formula & case & theory & remark & result \\
\hline
amorphous Ga-Zn-O with Ga:Zn = 5:1 & O atom (bonded to 2 Ga and 1 Zn; 3.05 Å from the defect) at interstitial H (charge -1; as a hydroxyl; nearest metals Ga at 2.3 Å, Zn at 2.4 Å, Ga at 2.6 Å, Ga at 3.1 Å and Zn at 3.2 Å) & LAK on r2SCAN geometries & such values missed their lab check; a learned potential made the glass; metals trap two of the electrons & quadrupole coupling C_Q of ¹⁷O 4.40 MHz \\
amorphous In-Ga-O with In:Ga = 2:1 & O atom (bonded to 2 In and 1 Ga at 1.85 to 2.16 Å), quenched structure 3, no defects & r2SCAN with semicore states & such values missed their lab check; a learned potential made the glass & quadrupole coupling C_Q of ¹⁷O 5.07 MHz \\
amorphous In-Ga-Zn oxide (In:Ga:Zn = 1:3:6) & O atom (bonded to 2 Ga and 1 Zn; 2.92 Å from the defect) at an O vacancy (charge 0; the missing O was bonded to 1 Ga and 3 Zn; nearest metals Zn at 1.5 Å, Ga at 2.2 Å, Zn at 2.4 Å, Zn at 2.6 Å and Ga at 3.1 Å) & HSE06 on r2SCAN geometries & such values missed their lab check; a learned potential made the glass; it may ionize in a larger cell & quadrupole coupling C_Q of ¹⁷O 4.16 MHz \\
amorphous Ga-Zn-O with Ga:Zn = 1:1 & O atom (bonded to 1 Ga and 2 Zn; 3.14 Å from the defect) at interstitial H (charge +1; as a hydroxyl; nearest metals Zn at 2.4 Å, Zn at 2.4 Å, Zn at 2.6 Å, Ga at 2.7 Å and Zn at 2.7 Å) & HSE06 on r2SCAN geometries & such values missed their lab check; a learned potential made the glass; includes a lasting rearrangement of the glass & quadrupole coupling C_Q of ¹⁷O 4.32 MHz \\
amorphous In-Ga-O with In:Ga = 1:5 & O atom (bonded to 3 Ga; 2.89 Å from the defect) at an O vacancy (charge 0; the missing O was bonded to 1 In and 2 Ga; nearest metals Ga at 1.3 Å, Ga at 1.8 Å, In at 2.4 Å, Ga at 3.3 Å and Ga at 3.6 Å) & r2SCAN meta-GGA & such values missed their lab check; a learned potential made the glass & quadrupole coupling C_Q of ¹⁷O 4.44 MHz; field-gradient asymmetry η 0.08 \\
amorphous In$_2$O$_3$ (a-In$_2$O$_3$) & O atom (bonded to 4 In at 2.11 to 2.30 Å), quenched structure 5, no defects & LAK on r2SCAN geometries & such values missed their lab check; a learned potential made the glass & quadrupole coupling C_Q of ¹⁷O 1.98 MHz \\
amorphous In-Zn oxide (In:Zn = 1:1) & O atom (bonded to 1 In and 3 Zn at 1.96 to 2.13 Å), defect-free, quenched sample 6 & r2SCAN with semicore states & such values missed their lab check; a learned potential made the glass; the sign means little, as η is near 1 & quadrupole coupling C_Q of ¹⁷O -2.11 MHz \\
amorphous Ga-Zn-O with Ga:Zn = 1:2 & O atom (bonded to 2 Ga and 1 Zn; 3.20 Å from the defect) at an O vacancy with one H 2.8 Å away (charge -1; as H on metal; the missing O was bonded to 3 Ga; the metals nearest to the vacant site are Ga at 1.5 Å, Ga at 1.6 Å, Ga at 2.5 Å, Zn at 3.3 Å and Zn at 3.7 Å) & LAK on r2SCAN geometries & such values missed their lab check; a learned potential made the glass; metals trap two of the electrons, and in HSE06 such forms are almost never as stable as charge +1 & quadrupole coupling C_Q of ¹⁷O 5.40 MHz \\
amorphous InGaZnO_x (In/Ga/Zn molar ratio 5/1/3) & O atom (bonded to 3 In and 1 Zn; 2.89 Å from the defect) at an O vacancy holding one H (charge +1; as H on metal; the missing O was bonded to 2 In and 2 Zn; nearest metals Zn at 1.8 Å, In at 2.2 Å, In at 2.2 Å, Zn at 2.9 Å and Zn at 3.5 Å) & r2SCAN meta-GGA & such values missed their lab check; a learned potential made the glass & quadrupole coupling C_Q of ¹⁷O -2.12 MHz; field-gradient asymmetry η 0.11 \\
amorphous InGaZnO_x (In/Ga/Zn molar ratio 1/4/1) & O atom (bonded to 3 Ga; 2.80 Å from the defect) at interstitial H (charge -1; as a hydroxyl; nearest metals Ga at 2.3 Å, Ga at 2.5 Å, Ga at 2.5 Å, Ga at 2.6 Å and Ga at 2.7 Å) & HSE06 on r2SCAN geometries & such values missed their lab check; a learned potential made the glass; it may ionize in a larger cell; metals trap two of the electrons, and in HSE06 such forms are almost never as stable as charge +1 & quadrupole coupling C_Q of ¹⁷O 5.47 MHz \\
amorphous In-Zn oxide (In:Zn = 1:3) & O atom (bonded to 1 In and 3 Zn; 2.69 Å from the defect) at an O vacancy (charge +2; the missing O was bonded to 1 In and 3 Zn; nearest metals Zn at 2.3 Å, Zn at 2.3 Å, Zn at 2.5 Å, In at 2.5 Å and Zn at 3.1 Å) & r2SCAN meta-GGA & such values missed their lab check; a learned potential made the glass; includes a lasting rearrangement of the glass & quadrupole coupling C_Q of ¹⁷O 3.23 MHz; field-gradient asymmetry η 0.18 \\
amorphous In-Ga-Zn oxide (In:Ga:Zn = 2:1:2) & O atom (bonded to 3 In and 1 Ga; 3.15 Å from the defect) at an O vacancy holding two H (charge +2; as one H on metal and a hydroxyl; the missing O was bonded to 1 In, 1 Ga and 1 Zn; nearest metals Ga at 1.7 Å, In at 2.3 Å, Zn at 2.4 Å, In at 3.3 Å and Zn at 3.4 Å) & HSE06 on r2SCAN geometries & such values missed their lab check; a learned potential made the glass; the sign means little, as η is near 1 & quadrupole coupling C_Q of ¹⁷O 3.71 MHz \\
a-InGaZnO$_4$ model prepared by cooling at 3 K/ps & O atom (neighbours Ga at 1.84 Å (which has 4 O), Zn at 1.94 Å (3 O), In at 2.19 Å (5 O), In at 2.50 Å (5 O); H at 2.25 Å; 2.25 Å from the defect) at an O vacancy holding one H (charge -1; as H on metal; the missing O was bonded to 2 In and 1 Zn; nearest metals In at 1.8 Å, In at 1.9 Å, Zn at 2.2 Å, Ga at 3.3 Å and Zn at 3.5 Å) & HSE06 on r2SCAN geometries & such values missed their lab check; a learned potential made the glass; it may ionize in a larger cell; metals trap two of the electrons, and in HSE06 such forms are almost never as stable as charge +1 & quadrupole coupling C_Q of ¹⁷O 2.28 MHz; field-gradient asymmetry η 0.77 \\
amorphous In-Ga oxide (In:Ga = 1:2) & O atom (bonded to 2 In and 1 Ga; 3.83 Å from the defect) at an O vacancy (charge +2; the missing O was bonded to 1 In and 2 Ga; nearest metals Ga at 2.0 Å, Ga at 2.3 Å, In at 2.5 Å, Ga at 2.9 Å and Ga at 3.1 Å) & HSE06 on r2SCAN geometries & such values missed their lab check; a learned potential made the glass & quadrupole coupling C_Q of ¹⁷O 4.76 MHz \\
amorphous InGaZnO_x (In/Ga/Zn molar ratio 3/2/1) & O atom (bonded to 3 In and 1 Ga at 1.92 to 2.43 Å), quenched structure 7, no defects & r2SCAN with semicore states & such values missed their lab check; a learned potential made the glass & quadrupole coupling C_Q of ¹⁷O -3.02 MHz \\
amorphous In-Zn-O with In:Zn = 5:1 & O atom (bonded to 1 In and 3 Zn at 1.91 to 2.26 Å), quenched structure 3, no defects & LAK on r2SCAN geometries & such values missed their lab check; a learned potential made the glass & quadrupole coupling C_Q of ¹⁷O -2.66 MHz \\
amorphous InGaZnO_x (In/Ga/Zn molar ratio 2/3/1) & O atom (bonded to 2 In, 1 Ga and 1 Zn; 3.38 Å from the defect) at interstitial H (charge +1; as a hydroxyl; nearest metals Ga at 2.6 Å, Zn at 2.6 Å, In at 2.7 Å, In at 2.7 Å and In at 2.7 Å) & HSE06 on r2SCAN geometries & such values missed their lab check; a learned potential made the glass; the structure isn't a minimum in HSE06; includes a lasting rearrangement of the glass & quadrupole coupling C_Q of ¹⁷O 3.39 MHz \\
amorphous In-Ga-O with In:Ga = 1:1 & O atom (bonded to 1 In and 2 Ga; 3.33 Å from the defect) at interstitial H (charge +1; as a hydroxyl; nearest metals In at 2.7 Å, In at 2.7 Å, In at 2.8 Å, Ga at 3.0 Å and Ga at 3.4 Å) & r2SCAN meta-GGA & such values missed their lab check; a learned potential made the glass & quadrupole coupling C_Q of ¹⁷O 5.30 MHz; field-gradient asymmetry η 0.70 \\
amorphous In-Zn-O with In:Zn = 2:1 & O atom (bonded to 4 In; 3.48 Å from the defect) at an O vacancy (charge 0; the missing O was bonded to 3 In and 1 Zn; nearest metals In at 1.6 Å, Zn at 1.8 Å, In at 2.0 Å, In at 2.9 Å and In at 3.7 Å) & r2SCAN meta-GGA & such values missed their lab check; a learned potential made the glass; includes a lasting rearrangement of the glass & quadrupole coupling C_Q of ¹⁷O 3.30 MHz; field-gradient asymmetry η 0.11 \\
amorphous In-Zn-O with In:Zn = 1:2 & O atom (bonded to 1 In and 2 Zn; 3.86 Å from the defect) at interstitial H (charge -1; as a hydroxyl; nearest metals Zn at 2.3 Å, In at 2.4 Å, Zn at 2.5 Å, Zn at 2.6 Å and In at 3.1 Å) & r2SCAN meta-GGA & such values missed their lab check; a learned potential made the glass; it may ionize in a larger cell; metals trap two of the electrons, and in HSE06 such forms are almost never as stable as charge +1; includes a lasting rearrangement of the glass & quadrupole coupling C_Q of ¹⁷O 4.10 MHz; field-gradient asymmetry η 0.58 \\
amorphous Ga-Zn-O with Ga:Zn = 2:1 & O atom (bonded to 3 Ga at 1.87 to 1.92 Å) (the lower in coupling of 2 such), quenched structure 7, no defects & LAK on r2SCAN geometries & such values missed their lab check; a learned potential made the glass & quadrupole coupling C_Q of ¹⁷O 5.11 MHz \\
amorphous InGaZnO_x (In/Ga/Zn molar ratio 1/2/1) & O atom (bonded to 2 In, 1 Ga and 1 Zn; 2.50 Å from the defect) at interstitial H (charge +1; as a hydroxyl; nearest metals Ga at 2.4 Å, Ga at 2.8 Å, Ga at 2.8 Å, Zn at 2.8 Å and Ga at 2.9 Å) & LAK on r2SCAN geometries & such values missed their lab check; a learned potential made the glass; includes a lasting rearrangement of the glass & quadrupole coupling C_Q of ¹⁷O 3.54 MHz \\
amorphous InGaZnO_x (In/Ga/Zn molar ratio 2/1/3) & O atom (bonded to 2 In and 2 Zn; to 1 In and 2 Zn without the defect; 2.96 Å from the defect) at an O vacancy holding one H (charge -1; as H on metal; the missing O was bonded to 1 In and 3 Zn; nearest metals In at 1.6 Å, Zn at 2.0 Å, Zn at 2.0 Å, Zn at 2.2 Å and Zn at 3.1 Å) & r2SCAN meta-GGA & such values missed their lab check; a learned potential made the glass; it may ionize in a larger cell; metals trap two of the electrons, and in HSE06 such forms are almost never as stable as charge +1 & quadrupole coupling C_Q of ¹⁷O 4.51 MHz; field-gradient asymmetry η 0.66 \\
amorphous InGaZnO_x (In/Ga/Zn molar ratio 3/1/1) & O atom (bonded to 1 In, 1 Ga and 1 Zn; 1.72 Å from the defect) at interstitial H (charge -1; as a hydroxyl; nearest metals Ga at 2.4 Å, In at 2.5 Å, In at 2.6 Å, Ga at 2.9 Å and In at 3.1 Å) & r2SCAN meta-GGA & such values missed their lab check; a learned potential made the glass; it may ionize in a larger cell; metals trap two of the electrons, and in HSE06 such forms are almost never as stable as charge +1; includes a lasting rearrangement of the glass & quadrupole coupling C_Q of ¹⁷O 5.05 MHz; field-gradient asymmetry η 0.82 \\